Q: What does r²SCAN+rVV10 give for AuCu5Zn2 (Pbam, No. 55)?
A: The density of states within about 0.4 eV of the Fermi level is 0.277 states/eV per atom.

Task: estimate the HISS result for the point defect V_Ni⁰ (site 1 of 4) in Sc3Ni8Sn (Cm, No. 8) (36-atom simulation cell).
Answer: density of states within about 0.4 eV of the Fermi level 0.507 states/eV per atom

Task: estimate the rVV10 result for a vanadium-on-Ta substitution (site 2 of 2) in 4H(b)-tantalum diselenide (25% V-doped).
Answer: density of states within about 0.4 eV of the Fermi level 0.545 states/eV per atom and largest spin moment on one atom 0.877 μB

Q: What does r²SCAN+SOC give for TaW3S5Se3 (Cm, No. 8)?
A: The density of states within about 0.4 eV of the Fermi level is 0.234 states/eV per atom.

Q: What does HSE03 give for the point defect Sb_Ta in L12 TaCo3 (Pm-3m, No. 221) (1-in-8 replacement)?
A: The density of states within about 0.4 eV of the Fermi level is 0.400 states/eV per atom.

Task: estimate the HSE06 hybrid DFT result for TiNb2WC2 (Pm, No. 6).
Answer: density of states within about 0.4 eV of the Fermi level 0.307 states/eV per atom

Task: estimate the TASK result for Cr3W3Os2S8 (P1).
Answer: density of states within about 0.4 eV of the Fermi level 0.398 states/eV per atom

Q: What does DFT (PBEsol) give for the point defect Si_Al in TaRuCoAl (F-43m, No. 216) (1-in-8 replacement)?
A: The density of states within about 0.4 eV of the Fermi level is 0.609 states/eV per atom, the spin polarisation near the Fermi level is 35.91 %, the net spin moment of the cell is 8.623 μB and the largest spin moment on one atom is 0.905 μB.

Task: estimate the DFT-LDA result for the point defect Mo_Cr in CrAl3 (I4/mmm, No. 139) (1-in-8 replacement).
Answer: density of states within about 0.4 eV of the Fermi level 0.476 states/eV per atom, spin polarisation near the Fermi level 1.11 %, net spin moment of the cell 0.708 μB and largest spin moment on one atom 1.823 μB

Q: What does r²SCAN+D3(BJ) give for HfZr6C2N5 (Imm2)?
A: The density of states within about 0.4 eV of the Fermi level is 0.267 states/eV per atom.

Q: What does AM05 give for Ti4Co7Ge6 (Im-3m, No. 229)?
A: The density of states within about 0.4 eV of the Fermi level is 0.771 states/eV per atom.

Q: What does optB88-vdW give for Ag5Al7 (Pm, No. 6)?
A: The density of states within about 0.4 eV of the Fermi level is 0.300 states/eV per atom.

Task: estimate the r2SCAN meta-GGA result for the point defect Hf_Zr⁰ (site 2 of 2) in Hf3Zr2TaN6 (P3m1, No. 156) (48-atom simulation cell).
Answer: density of states within about 0.4 eV of the Fermi level 0.266 states/eV per atom

Q: What does DFT-LDA give for ScTiCu4GaAl (P4/mmm, No. 123)?
A: The density of states within about 0.4 eV of the Fermi level is 0.322 states/eV per atom.

Task: estimate the r2SCAN meta-GGA result for Sc8Ag4Zn3Cd (Fmm2).
Answer: density of states within about 0.4 eV of the Fermi level 0.796 states/eV per atom and energy of mixing from Sc2AgZn and Sc2AgCd in the Pmma structure 6.360 meV/atom

Task: estimate the DFT (PBEsol) result for FePd7 (Fm-3m).
Answer: density of states within about 0.4 eV of the Fermi level 1.228 states/eV per atom, spin polarisation near the Fermi level -31.50 % and largest spin moment on one atom 3.392 μB

Task: estimate the DFT (PBEsol) result for YMoO3 (Pnma) (remark: not the ground state).
Answer: density of states within about 0.4 eV of the Fermi level 0.499 states/eV per atom, spin polarisation near the Fermi level 26.24 % and largest spin moment on one atom 0.454 μB

Q: What does DFT (PBEsol) give for the point defect Ta_Zr (next to 1 B and 5 N) in Zr5BN4 (I4/m, No. 87) (1-in-15 replacement)?
A: The density of states within about 0.4 eV of the Fermi level is 0.294 states/eV per atom.

Task: estimate the HSE06 hybrid DFT result for Ta2WMn (Fm-3m).
Answer: density of states within about 0.4 eV of the Fermi level 0.617 states/eV per atom, shear modulus (Hill average) 101.5 GPa, Young's modulus (Hill average) 268.0 GPa, elastic constant C11 443.0 GPa, elastic constant C12 151.6 GPa and elastic constant C44 79.37 GPa

Q: What does DFT (PBEsol) give for CrPdAs (Pnma, No. 62)?
A: The density of states within about 0.4 eV of the Fermi level is 0.361 states/eV per atom, the spin polarisation near the Fermi level is 53.68 % and the largest spin moment on one atom is 3.017 μB.

Q: What does HSE06 hybrid DFT give for Ge substituting for Sn in Ag7Sn (Fm-3m) (1 in 4) (remark: doubtful)?
A: The density of states within about 0.4 eV of the Fermi level is 0.256 states/eV per atom.

Q: What does r²SCAN+SOC give for the point defect Pd_Pt in HfPtGe (P31m, No. 157) (1-in-9 replacement)?
A: The density of states within about 0.4 eV of the Fermi level is 0.350 states/eV per atom.

Q: What does SCAN+rVV10 give for In5Se8 (I-4m2, No. 119) (remark: doubtful: the cells may differ in a second way, such as a distortion that only some of them made, so their differences needn't come from the stated change)?
A: The density of states within about 0.4 eV of the Fermi level is 0.633 states/eV per atom.

Q: What does r2SCAN meta-GGA give for a neutral C vacancy in Sc3PtC (Imma) (30-atom cell)?
A: The density of states within about 0.4 eV of the Fermi level is 0.819 states/eV per atom.

Task: estimate the HSE12s result for the point defect V_Al⁰ (site 1 of 3) in Ba2Ag3ZnAl4 (P-4m2, No. 115) (30-atom simulation cell).
Answer: density of states within about 0.4 eV of the Fermi level 0.527 states/eV per atom

Q: What does HSE06 hybrid DFT give for the point defect Os_Ru in CeRuSi3 (I4mm, No. 107) (1-in-5 replacement)?
A: The density of states within about 0.4 eV of the Fermi level is 0.477 states/eV per atom.

Task: estimate the MS-B86bl result for Mg2ZnGa9 (P4/mmm, No. 123).
Answer: density of states within about 0.4 eV of the Fermi level 0.351 states/eV per atom

Q: What does HISS give for LaGeI (P-3m1, No. 164)?
A: The density of states within about 0.4 eV of the Fermi level is 0.232 states/eV per atom.

Task: estimate the HSE06 hybrid DFT result for the point defect V_Ba⁰ in Ba2ScTiO6 (Fm-3m, No. 225) (30-atom simulation cell).
Answer: density of states within about 0.4 eV of the Fermi level 0.222 states/eV per atom, spin polarisation near the Fermi level -98.17 %, net spin moment of the cell 5 μB and largest spin moment on one atom 0.390 μB

Q: What does r²SCAN+SOC give for the point defect Sn_Cr in A15 trichromium silicide (1-in-24 replacement)?
A: The density of states within about 0.4 eV of the Fermi level is 0.694 states/eV per atom.

Task: estimate the vdW-DF-C09 result for S substituting for Se (site 4 of 5) in Hf3V2Se10 (P-1) (1 in 20) (remark: doubtful: the cells may differ in a second way, such as a distortion that only some of them made, so their differences needn't come from the stated change).
Answer: density of states within about 0.4 eV of the Fermi level 0.436 states/eV per atom, spin polarisation near the Fermi level 67.04 %, net spin moment of the cell 4.527 μB and largest spin moment on one atom 1.349 μB

Q: What does optB86b-vdW give for Hf3Ni2Ge3 (Cmcm, No. 63)?
A: The density of states within about 0.4 eV of the Fermi level is 0.536 states/eV per atom.